Calculated properties

MoPd3Ni (space group C2/c) / optPBE-vdW / density of states N(E) averaged over approximately EF ± 0.2 eV 0.915 states/eV per atom